Computed values

Mn2Al5Ga in Cmmm
functional: HISS
remark: doubtful
energy of mixing ΔE_mix (reference states: MnAl3 and MnGa3, both in space group I4/mmm): -0.633 meV/atom